DFT results

1. InGaZnO₄ in a low-density amorphous state at 5.53 g/cm³, O atom (bonded to 4 In; 3.71 Å from the defect) at interstitial H (charge +1; as a hydroxyl; nearest metals In at 2.6 Å, Zn at 2.7 Å, In at 2.8 Å, Ga at 3.0 Å and In at 3.1 Å): LAK on r2SCAN geometries (remark: such values missed their lab check; a learned potential made the glass) ¹⁷O C_Q 1.55 MHz
2. glassy MgSiO₃, reaction Si-O + H2O → Si-OH + H-O of one molecule with one Si-O bond, at one 1.61 Å bond picked as typical, with the attacked Si bonded to 4 O, and the leaving O to 1 Si and 3 Mg at angles of 82°, 99° and 113° to the bond, in the product: r2SCAN+rVV10 (remark: a learned potential made the glass; other bonds change too; the attacked bond doesn't fully break) net Bader charge of the silicon atom under attack 3.24 e, QTAIM charge of the leaving O atom -1.51 e, Bader charge on the O atom of the molecule -1.44 e, Bader charge on the transferred H atom 0.65 e
3. Ru(0001)-(2×2) with 0.25 ML of O in hcp sites, Cl atom (bonded to 3 Ru of the surface) of reacted SiMe3Cl (split into C3H9Si (on O) and Cl (on Ru)), coverage 0.99 × 10¹⁴ cm⁻²: PBEsol ΔSCF on r2SCAN+rVV10 geometries (remark: not checked against measurements; other products may be lower) core-level Cl 2p3/2 binding-energy shift (relative to Cl bonded to Si in gaseous SiMe3Cl, after adding the adsorbate-free surface's work function) -1.34 eV
4. S on the Si site at the (114)[11̄0] symmetric tilt grain boundary in C11b WSi₂, Si-site substitution, d = 1.7 Å from the GB plane, GB area per solute 0.82 nm²: r2SCAN meta-GGA (remark: not checked against measurements) E_seg relative to a substitutional site in bulk WSi₂ (negative if bound) -1.37 eV
5. reaction AlCl* + H* → Al* + HCl* on Al/Ir-terminated IrAl(110): harmonic transition-state theory on rev-vdW-DF2 (remark: this method missed its lab check on barriers) log10(kf/s⁻¹) at 200 °C, per site at unit coverages -12.8, log10(kf/s⁻¹) at 300 °C, per site at unit coverages -8.3, log10(kf/s⁻¹) at 400 °C, per site at unit coverages -5.2, log10 of the reverse rate constant in s⁻¹ at 300 °C, per site at unit coverages 12.3
6. methylated amorphous SiO₂ with 2.8 × 10¹⁴ Si-CH₃/cm² and 1.4 × 10¹⁴ OH/cm² (SiOCH model), tetraisopropoxohafnium adsorbed, supercell area of 1.45 nm²: optB88-vdW//r2SCAN+rVV10 (remark: not checked against measurements; one patch of a glass that a learned potential made; the slab may have a lower form) energy change on adsorption of the intact molecule (negative if bound) -1.68 eV
7. CoSi₂(110) (CaF2 structure) with 1 F_ads per cell, simulation cell covering 120 Å² of surface: r2SCAN meta-GGA (remark: not checked against measurements; the bare face reconstructs in this cell) fraction of reflected electrons with conserved in-plane wavevector 0.64, probability of electron reflection into another band 0.37
8. the reaction CH3N* → CH2N* + H* on Mo/N-terminated β-Mo2N(001): rev-vdW-DF2 r(C···H) of the scissile bond in the transition structure 1.65 Å, imaginary frequency of the transition state (magnitude, rigid slab) 800 cm-1, q_Bader(ads) at the TS -1.03 e, zero-point energy correction to the forward activation energy -0.12 eV
9. Hf₀.₅Zr₀.₅O₂:Lu (6.25 cat%) in the monoclinic P21/c phase with compensating V_O on 1.56% of sites, coherent with the (111) plane of the polar phase at 0% biaxial strain, in its own most stable orientation, one SQS supercell (Hf₁₅Zr₁₅Lu₂O₆₃): r2SCAN meta-GGA (remark: not checked against measurements; the monoclinic phase is strongly distorted) shortest cell edge in the pseudocubic setting 5.095 Å, intermediate-length cell edge in the pseudocubic setting 5.206 Å, longest pseudocubic lattice constant 5.412 Å
10. AlSb, Co at an interstitial site: HSE06 hybrid DFT (remark: a lower state may be missing; spin-orbit coupling matters here, and is left out; less sure for a partly filled d or f shell; this method missed its lab check) ε(+/0) − Ev 1.29 eV, Ec − ε(+/0) 0.47 eV
11. Hf segregated at the Σ5 (310)[001] symmetric tilt grain boundary in bcc Mo, Mo-site substitution, d = 1.2 Å from the GB plane, GB area per solute 0.78 nm²: r2SCAN meta-GGA (remark: this method missed its lab check) ΔE_seg (bulk Mo substitutional reference, negative = exothermic segregation) 0.03 eV
12. W(110) (clean surface), Mo(CO)6 adsorbed on a full inhibitor layer of butyltrihydroxysilane (bound by Si(nBu)(OH)3 → SiC4H11O3* + ½ H2; 5.4 per nm²), less one molecule per cell,, supercell area of 1.48 nm²: rev-vdW-DF2//r2SCAN+rVV10 (remark: not checked against measurements; the reference layer relaxed to a lower form) energy change on adsorption of the intact molecule (negative if bound) -0.48 eV
13. a-Si₃N₄ surface at coverages of 4.3 nm⁻² for NH₂ and 4.3 nm⁻² for NH, etch step (*N)3Si(NH2) + HF(g) + NH3(g) → (*N)3SiF + NH3(g) + NH3(g) (HF replacing NH2, with NH3 as the proton's relay), initial d(Si-N) = 1.72, 1.75, 1.77, 1.77 Å at the reacting Si, 1.72 Å bond broken, cell area 1.16 nm²: rev-vdW-DF2//r2SCAN+rVV10 (remark: r2SCAN+rVV10 missed its lab check on barriers; a lower adsorbed state, with the proton already passed, may exist; a proton is already shared or passed in the adsorbed state; its edge-sharing tetrahedra may be unusually reactive; one patch of a glass that a learned potential made; one site of one small amorphous model; the surface is metastable, as it has a lower form) activation barrier relative to the adsorbed reactants 1.20 eV
14. TaO(OH)₃(H₂O)₂ + C₆H₆O₂ = Ta(C₆H₄O₂)(OH)₃(H₂O) + 2 H₂O (aqueous), ligand, in any protonation state: catecholate: r2SCAN-D4/SMD//B3LYP-D4 with 12 explicit outer waters (remark: not checked against measurements, and ωB97M-V/SMD's mean absolute error on binding constants is 1.8 log units) logarithmic equilibrium constant log K at 25 °C 6.7
15. free-standing h-BN monolayer with one hexagonal ring removed and its 6 rim atoms each terminated with one H, plus one Bi adatom: HSE06+rVV10 on r2SCAN+rVV10 geometries (remark: not checked against measurements; assumes that the spin changes freely) penetration barrier through the sheet from the landing site 2.05 eV
16. the gas-phase reaction Si(NMe2)3(OH) → Si(NMe2)3 + OH: ωB97M-V//PBE0-D3(BJ) (remark: not checked against measurements) BDE_298 565.2 kJ/mol, ΔrG (298 K, 1 bar) 515 kJ/mol, ΔrG (500 K, 1 bar) 481 kJ/mol, ΔrG (700 K, 1 bar) 447 kJ/mol
17. Si, N–Te defect pair (N_Si–Te_Si), charge +1, C3v symmetry, local vibrational mode: the only one, 2-fold degenerate: r2SCAN meta-GGA mode kinetic energy fraction on the defect N 0.79, mode KE fraction on one Si at 1.83 Å from defect N (higher of 2 values) 0.07, lesser of the fractional contributions to the mode kinetic energy from the 2 Si neighbours 1.83 Å away from the N of the defect 0.07, kinetic energy fraction of the mode localized on a Si neighbor at 1.84 Å from the defect N 0.07
18. clean Ge(100)-p(2×2) surface with asymmetric dimers, O atom (bonded to H and C) of intact adsorbed acetic acid, coverage 0.78 × 10¹⁴ cm⁻²: r2SCAN ΔSCF on r2SCAN+rVV10 geometries (remark: not checked against measurements; less sure, as electrons probably drifted into a level that the hole pulls down) O 1s core-level shift with respect to the O atom bound to H and C in gaseous AcOH -1.24 eV, final-state (screening) part of the O 1s shift (relative to O bonded to H and C in gaseous AcOH) -2.71 eV
19. chlorine adatom on CO-precovered rhodium (111) (7.9 × 10¹⁴ CO per cm²), A = 1.01 nm²: optB88-vdW//rev-vdW-DF2 (remark: the same calculation in rev-vdW-DF2 missed its lab check on clean surfaces) adsorption energy (negative values indicate binding) -2.99 eV, change in adsorbate binding energy from the clean surface (positive = weakened, negative = strengthened) 0.53 eV
20. wurtzite-structure Al₀.₈₃Sc₀.₁₇N with 12.5% of its cation sites occupied by Y, unstressed, one Al₃₄Sc₈Y₆N₄₈ SQS, uniform polarity inversion across the flat-layer hexagonal state: r2SCAN meta-GGA (remark: not checked against measurements) energy barrier for polarization reversal 152.6 meV per formula unit, ΔE(reversed − initial), same dopant site occupancy -0.5 meV per formula unit
21. surface-hydroxylated m-HfO₂(1̄11) (2.3 OH_t and 2.3 OH_br per nm²), N atom (in C9H24HfN3O3; bonded to 2 C and Hf, and to Hf of the surface; one of 2 alike) of the adsorbed product of the step O-Hf(NEtMe)3* + O3 → O-Hf(NEtMe)2(NMeCHMe-OOOH)* (earlier: Hf(NEtMe)4 binds at O-H and loses NEtMe as HNEtMe), coverage 0.76 × 10¹⁴ cm⁻²: HSE06 ΔSCF on r2SCAN+rVV10 geometries (remark: its lab check passed, but had no case like this; the product may have lower forms) N 1s core ionization energy (relative to the vacuum level of the surface with no adsorbate, calibrated using one experimental peak) 403.30 eV
22. hydroxylated monoclinic ZrO2(-111), with 4.5 bridging OH per nm², carrying the product of Mo(CO)6 → Mo(CO)5* + CO, H2 adsorbed, supercell area of 1.33 nm²: rev-vdW-DF2//r2SCAN+rVV10 (remark: not checked against measurements) energy change on adsorption of the intact molecule (negative if bound) -0.16 eV
23. lone Sb atom on a one-layer-thick, defect-free h-BN membrane without a substrate: rev-vdW-DF2 on r2SCAN+rVV10 geometries (remark: the same calculation in r2SCAN+rVV10 missed its lab check) depth of the deepest binding site below the free-atom energy (positive if bound) 0.17 eV, relative energy of the permeation transition state (reference: isolated atom) 9.13 eV
24. single Ti atom on freestanding graphene with a four-atom vacancy (one C atom and its three neighbours missing), at its landing site: r2SCAN+rVV10 (remark: the spin state depends on the k-mesh) m_Hirshfeld(Ti) 0.84 μB, net magnetic moment (spin) 1 μB
25. amorphous In-Ga-Zn oxide (In:Ga:Zn = 2:1:2), Zn atom (bonded to 4 O; 3.47 Å from the defect) at an O vacancy holding two H (charge +2; as one H on metal and a hydroxyl; the missing O was bonded to 2 In and 2 Zn; nearest metals In at 2.2 Å, In at 2.6 Å, Zn at 2.7 Å, Zn at 3.0 Å and In at 3.8 Å): r2SCAN meta-GGA (remark: not checked against measurements; a learned potential made the glass; the structure isn't a minimum in HSE06; without the cell's charged background, about 0.2 eV higher per unit of positive charge; with the core hole its sign may differ) initial-state ΔBE(Zn 1s) vs. the Zn mean in the defect-free film -0.36 eV, change in the atom's initial-state Zn 1s binding energy on introducing the defect 0.19 eV
26. amorphous In-Ga-Zn-O (In:Ga:Zn = 4:1:1), O atom (bonded to 3 In and 1 Zn; 3.86 Å from the defect) at interstitial H (charge -1; as H on metal; nearest metals In at 1.8 Å, In at 2.1 Å, Zn at 2.2 Å, Zn at 2.8 Å and Ga at 3.0 Å): LAK on r2SCAN geometries (remark: such values missed their lab check; a learned potential made the glass; the structure isn't a minimum in HSE06; usually not the lowest form at this charge) ¹⁷O C_Q -1.92 MHz
27. Ta substituting for Al at the (101)[010] symmetric tilt grain boundary in θ-CuAl2, one solute atom per 0.92 nm²: r2SCAN meta-GGA (remark: not checked against measurements; a lower structure of the clean boundary exists) segregation energy at the most stable site, relative to a substitutional site in bulk CuAl₂ (negative = favorable segregation) -0.14 eV
28. antipolar orthorhombic (Pbca) HfO2 with Al on 6.25% of the cation sites and compensating vacancies on 1.56% of the O sites, with the dopants filling adjacent cation planes in turn, normal to the polar phase's b axis, no applied stress or strain, modeled with a Hf₃₀Al₂O₆₃ cell: r2SCAN+rVV10 average volume per cation 32.47 Å3
29. anatase-type TiO₂ with a clean exposed (101) plane, ordered monolayer of the alcohol C18H38O (R-OH → RO* + H*, R = octadecyl, H* on a surface anion), molecules packed at 3.45 per nm², 2 to a cell: BEEF-vdW on rev-vdW-DF2 geometries (remark: not checked against measurements; protons moved, so the layer isn't quite the equation's product) grafting energy per molecule from the vapour onto the ungrafted surface (favourable when negative) -2.02 eV
30. intermediate in the aqueous oxidation of the Si-Ge bond of Si(GeH3)(OH)2-GeH3 (a cluster model of SiGe) by H2O2, 3 further explicit waters, etchant at 1 mol/L, multistep oxidation; at this point: adduct: B3LYP-D4/C-PCM r(Si–Ge_leaving) 2.431 Å
31. gas-phase dissociation EtPO3H2⁺ → CH3CHP(O)(OH)2 + H⁺, parent molecule: ethylphosphonic acid: ωB97M-V//ωB97X-D3(BJ) (remark: not checked against measurements) ΔE of dissociation at 0 K 7.64 eV
32. NH2 adsorbed on hydroxylated bixbyite Y2O3(111), with 3.1 bridging OH per nm², coverage 0.52 per nm², intact: r2SCAN+rVV10 adsorbate net charge from Bader analysis -0.23 e, vacuum level shift ΔE_vac due to adsorption 0.02 eV, modulus of the adsorbate's Hirshfeld-projected spin magnetic moment 0.69 μB